Calculations on one impact of a neutral 50 eV Ar atom on Si(100)-(2×1), with one Cl on each dimer atom (incident at 75° from the normal, on a line that passes 1.52 Å from Cl 1.9 Å above the top and 0.90 Å from Cl 1.9 Å above the top, slab at 0 K, depths below the host's highest atom, negative above it) with r²SCAN molecular dynamics (remark: one trajectory, not a mean) yield a distance from the projectile to the nearest atom at 119.5 fs of 4.11 Å.
With r²SCAN molecular dynamics, we obtain for one impact of a neutral 6.8 eV Xe atom on uncovered Pt(111) substrate (incident at 45° from the normal, on a line that passes 0.92 Å from Pt at the top and 1.05 Å from Pt at the top, slab at 0 K, depths below the host's highest atom, negative above it) (remark: one trajectory, not a mean) a distance from the projectile to the nearest atom at 1.3 fs of 4.44 Å, a distance from the projectile to the nearest atom at 24 fs of 3.91 Å, a distance from the projectile to the nearest atom at 44.4 fs of 3.50 Å, a distance from the projectile to the nearest atom at 64.9 fs of 3.17 Å, a distance from the projectile to the nearest atom at 85.6 fs of 2.82 Å and a distance from the projectile to the nearest atom at 107.4 fs of 2.27 Å.